Ta₃W₅Mo₄(111) slab (space group C2/m) | DFT (PBEsol) | E_vac − EF: 4.40 eV
CaAlSnN3 (space group Cc) | derived from HSE06, and from the study of doping limits (r²SCAN, against HSE06's band edges) | energy span from the hole-doping limit to the electron-doping limit: 1.04 eV
Lu₁₅W₈TcO₄₈ (space group P1) | DFT (r2SCAN) (remark: the magnetic order is undecided) | magnetic moment per atom: 0.03 μB/atom
CoNi₁₂Ga₂Sb(111) slab (space group I4/mmm) | DFT (r2SCAN) | γ_surf: 1.72 J m-2
BaWS₄ (space group Pnna) | hybrid DFT (HSE06) | calculated smallest direct gap: 2.33 eV
NaLaYAl₇C₇ (space group P3m1) | DFT (r2SCAN) | density ρ: 3.87 g/cc | decomposition energy (negative if stable): 57 meV per atom | cohesion energy: 5.42 eV/atom | Fermi-level density of states: 0.09 per eV per atom
Hf₃CO₄ (space group R3̄m) | DFT (r2SCAN) | formation energy per atom: -2.97 eV/atom
LiMgPO₄ (space group R3) | DFT (r2SCAN) | formation energy per atom: -2.74 eV/atom
Ga₂GeSiSe₂ (space group R3̄m) | hybrid DFT (HSE06) | calculated band-gap energy: 1.21 eV
KNaPbPt2Ir4B7N7Te12 (space group P1) | r²SCAN+rVV10 | formation energy per atom: -0.76 eV/atom
Sr₇Ga₂Te₈ (space group R3̄m) | DFT (r2SCAN) | formation energy per atom: -1.61 eV/atom
LiTa₅O₁₃ (space group Pmc2₁), point defect V_O | the study of a defect (r²SCAN, against HSE06's band edges) | O vacancy formation energy under O-poor conditions with the Fermi level at mid-gap: -1.86 eV
Sc12Co2OsSnSi2 (space group P-6) | DFT (r2SCAN) | formation energy per atom: -0.40 eV/atom
TbLu3Br6 (space group P2/m) | r²SCAN+rVV10 | B0: 26 GPa
TbYSb2 (space group P-3m1), (10-12) surface | r²SCAN+rVV10 | E_vac − EF: 3.89 eV
VCrFeCo₃ (space group P3m1) | DFT (r2SCAN) | maximum local magnetic moment: 3.10 Bohr magnetons | μ_0M_s: 1.61 T | abs(P(EF)): 66 % | magnetic energy difference ΔE = E_other − EFM (lowest-energy other order): 72 meV per magnetic atom
orthorhombic IrSi | DFT (r2SCAN) | signed spin polarisation of the current (majority +, minority −): 0.00 % | minimum plasma frequency over all directions: 1.84 eV | maximum directional plasma frequency ωp,max: 5.66 eV | bulk resistivity times mean free path, ρ0λ: 17.1 10⁻¹⁶ Ω m² | ρλ figure of merit along the optimum axis: 8.2 10⁻¹⁶ Ω m² | ρλ along the worst axis: 67.6 10⁻¹⁶ Ω m²
GeS₂(001) slab (space group P2₁/c) | DFT (r2SCAN) | ionization potential (IP): 6.79 eV
PaV₂Si₂C (space group P4/mmm) | DFT (r2SCAN) | formation energy per atom: -0.68 eV/atom
TcPt₄ (space group I4/m) | DFT (r2SCAN) | formation energy per atom: -0.12 eV/atom
Re₂B₃ (space group P6₃/mmc) | DFT (r2SCAN) | formation energy per atom: -0.41 eV/atom
Zr3Sb (space group P42/n), (100) surface | DFT (r2SCAN) | E_vac − EF: 3.49 eV
GeSbO3(AsO4) (space group P21) | r²SCAN+rVV10 | magnetic moment per atom: 0.00 μB/atom
Ca₃Cu₃BiP₂ (space group Cmcm), spin polarization neglected | r²SCANh | calculated smallest direct gap: 1.19 eV | density ρ: 5.22 g/cc
1T-CrTe₂ | r²SCAN+D4 | density ρ: 6.52 g/cc | decomposition energy (negative if stable): 21 meV per atom | Fermi-level density of states: 0.43 per eV per atom
HgZnSi2As4 (space group I-42m) | r²SCAN+rVV10 | atomic volume: 22.5 Å³ per atom
Ca₂AcPBr₄ (space group P3m1) | DFT (r2SCAN) | magnetic moment per atom: 0.00 μB/atom
NaHf₂N₃ (space group P6₃/mmc) | DFT (r2SCAN) | density ρ: 9.24 g/cc | decomposition energy (negative if stable): 8 meV per atom | cohesion energy: 6.35 eV/atom
Hf4PbB7 (space group P-6m2) | DFT (r2SCAN) | atomic volume: 11.9 Å³ per atom
Hf₂GeSiO₈ (space group P1̄), point defect Agᵢ | the study of a defect (r²SCAN, against HSE06's band edges) | E_form (mid-gap Fermi level, growth conditions favoring the defect): 6.96 eV | silver interstitial defect formation energy relative to the pure element, with the Fermi level at midgap: 6.96 eV
Ti₃Ni₂Si₃ (space group Cmcm) | DFT (r2SCAN) | density ρ: 5.29 g/cc | decomposition energy (negative if stable): 34 meV per atom | cohesion energy: 5.48 eV/atom | Fermi-level density of states: 0.54 per eV per atom
YPdPt₂(111) slab (space group P4/mmm) | the study of adsorption in HSE06+D4 (starting from r²SCAN's structures) | adsorption energy ΔE_O calculated with HSE06+D4: 0.49 eV